Q: What does r²SCAN give for Mg3Hf3NiPd5 in Cmm2 (at 16 GPa)?
A: The average volume per atom is 15.1 Å3/atom.

Q: What does r²SCAN give for CaHgNi4 in F-43m (remark: doubtful: the cells may be in different spin or electronic states, so their differences needn't come from the stated change)?
A: The average volume per atom is 14.2 Å3/atom.

Q: What does HSE give for MgIrSb in F-43m?
A: The average volume per atom is 19.9 Å3/atom.

Task: estimate the r²SCAN result for K3ClBr2 in P-3m1 (at 0.5 GPa).
Answer: average volume per atom 33.4 Å3/atom

Q: What does GGA-PBEsol give for BaIrAs2 in R-3m?
A: The average volume per atom is 22.0 Å3/atom.

Q: What does GGA-PBEsol give for MgY2Sc in P4/mmm (remark: doubtful: it relaxed to a cell whose proportions differ from the given one's by over 8%)?
A: The average volume per atom is 27.2 Å3/atom.

Task: estimate the rVV10 result for Hf2IClBr4 in Pm.
Answer: average volume per atom 31.0 Å3/atom

Task: estimate the vdW-DF result for Sn5C in P3m1.
Answer: average volume per atom 32.2 Å3/atom